formula & system & method & remark & ΔH_298 with respect to the isolated reactants [kJ mol⁻¹] \\
\hline
ligand-exchange intermediate for SnCl₂(g) + AlH(CH₃)₂(g) → SnHCl(g) + Al(CH₃)₂Cl(g) & spin multiplicity 1, containing both the breaking and the forming bonds & PBE0-D3(BJ)//ωB97X-D3(BJ) & not checked against measurements & -144.7 \\
pre-reaction complex of the gas-phase ligand exchange WH(O)Cl₃ + BH₃ → WH₂(O)Cl₂ + BH₂Cl & 2S+1 = 1 & PBE0-D3(BJ)//ωB97X-D3(BJ) & not checked against measurements & -95.2 \\
reactant complex of the gas-phase ligand exchange Ru(acac)2(CO)2 + Al(CH3)2Cl → Ru(acac)Cl(CO)2 + Al(acac)(CH3)2 & singlet; acac: acetylacetonate & ωB97M-V//ωB97X-D3(BJ) & not checked against measurements & -102.0 \\
pre-reactive complex in the gas-phase reaction of WCl₅ with SiH₃OH to give W(OSiH₃)Cl₄ and HCl & doublet; second reactant: a molecular model of a lone silanol, in its smallest model; surface modeled: silica & r2SCAN-D4//ωB97X-D3(BJ) & not checked against measurements; strong spin-orbit coupling is left out & -65.0 \\
reactant complex of the gas-phase abstraction MoH2(EtCp)2 + OH → MoH(EtCp)2 + H2O & doublet spin state & PBE0-D3(BJ)//ωB97X-D3(BJ) & not checked against measurements & -132.1 \\
the reactant complex of the gas-phase ligand exchange Sb(N(CH3)2)3 + AlH3 → SbH(N(CH3)2)2 + AlH2(N(CH3)2) & singlet & r2SCAN-D4//ωB97X-D3(BJ) & not checked against measurements & -139.8 \\
reactant complex of the gas-phase abstraction Ru(C2H5)Cp(CO)2 + F → Ru(CH3CH)Cp(CO)2 + HF & doublet spin state & ωB97M-V//ωB97X-D3(BJ) & not checked against measurements & -158.8 \\
the reactant complex of the gas-phase ligand exchange Pt(CH3)Cl(CO)2 + Al(CH3)3 → Pt(CH3)2(CO)2 + Al(CH3)2Cl & singlet & r2SCAN-D4//ωB97X-D3(BJ) & not checked against measurements & -49.4 \\